{"formula": "Mg4Fe3GaO4(BO3)4", "sg": "Pm", "xc": "r²SCAN+U", "formation energy [eV atom⁻¹]": -2.53}
{"formula": "Hf5In", "sg": "P4/mmm", "xc": "DFT (r2SCAN)", "bulk elastic modulus [GPa]": 109}